Simulation summary

Formula & Space group & Theory & Remark & Energy of formation [eV/atom] \\
\hline
Ag7InSn2 & C2/m, No. 12 & PBEsol & - & 0.0 \\
WSe3O12 & C2, No. 5 & PBEsol & - & -0.7 \\
CdZn6O7 & C2 & PBEsol+D3(BJ) & doubtful: it includes the strain energy of another functional's geometry & -1.5 \\
ZrIrCuAl & F-43m & r2SCAN & - & -0.7 \\
Y8FeSb3Te4 & R-3m & r2SCAN & - & -1.2 \\
Al2PbBr6 & R3 & optPBE-vdW & - & -1.2 \\
PtAg4 & I4/m, No. 87 & r²SCAN+D3(BJ) & - & 0.0 \\
K2Li3Br5 & C2/m, No. 12 & MACE-MPA-0 (machine-learned potential) & - & -1.8 \\
Hf4Ta4Mn7Ru & P-43m & r2SCAN & - & -0.1 \\
ZnAlNO & Pca21 & r2SCAN & - & -1.7 \\
NbW2S4Te2 & Cm, No. 8 & r2SCAN & doubtful: it includes the strain energy of another functional's geometry & -0.7 \\
TaTi3Pt2Al6 & P3m1, No. 156 & r2SCAN & - & -0.7 \\
BeSiSb2 & I-42d, No. 122 & SevenNet-l3i5+D3(BJ) (machine-learned potential) & - & 0.1 \\
Zn12Sb5As3O24 & P1, No. 1 & optB86b-vdW & doubtful: it includes the strain energy of another functional's geometry & -1.5 \\
SnP2O6F2 & P-3, No. 147 & rev-vdW-DF2 & - & -2.3 \\
LaY3Zr4O14 & R-3m, No. 166 & SevenNet-0 (machine-learned potential) & - & -3.5 \\
W2Mo3S6Se4 & Cm, No. 8 & MACE-MPA-0+D3(BJ) (machine-learned potential) & - & -0.8 \\
V5Ru6Zn & Cmmm & PBEsol & - & -0.3 \\
Ag4Pt5 & I4/mmm, No. 139 & PET-OMAD-S (machine-learned potential) & - & 0.1 \\
Pt7Cu2 & P-31m, No. 162 & SOGGA11 & - & -0.1 \\
chalcopyrite silver aluminum selenide & - & GAM & - & -0.3 \\
Li2ReI6 & P-31m & r2SCAN & not the ground state; doubtful: it includes the strain energy of another functional's geometry & -0.8 \\
Ir5InAl4 & P4/mmm, No. 123 & r²SCAN+SOC & doubtful: it includes the strain energy of another functional's geometry & -0.8 \\
Mg2InN & R-3m & PBEsol & - & -0.5 \\
Rb2MoWBr12 & R-3m, No. 166 & r2SCAN & - & -1.1 \\
Nb3V3Mo6Si4 & P1, No. 1 & PET-MAD-S 1.6 (machine-learned potential) & - & -0.4 \\
CaCu8As4 & I4/m, No. 87 & HSE06 & doubtful: it includes the strain energy of another functional's geometry & -0.2 \\
NbVO5 & P-1, No. 2 & r2SCAN & - & -2.7 \\
NbRuAl2 & P4/mmm, No. 123 & LDA & - & -0.5 \\
KBiO2 & C2/c, No. 15 & r2SCAN & - & -1.5 \\
Ta6C5 & C2/m & SOGGA & doubtful: it includes the strain energy of another functional's geometry & -0.7 \\
AgPd4Sn & F-43m, No. 216 & r2SCAN & - & -0.1 \\